Calculated properties

Q: What does HSE06 ΔSCF give for a Si atom (bonded to 2 O at 1.59 to 1.61 Å, 1 F at 1.61 Å and 1 Si at 2.38 Å; bonded to the added F; 0.6 Å into the Si from the interface) at a regular Si-Si bond with added 2 F (charge 0; 1.1 Å into the Si from the interface) in a stack of SiO<sub>2</sub> on (001) silicon (model 2) (remark: atoms' shifts narrowly missed their lab check; one small model of the interface; the frozen core made Si's shifts 12% too large in test molecules)?
A: The change in the same atom's Si 2p binding energy on introducing the defect is 0.98 eV.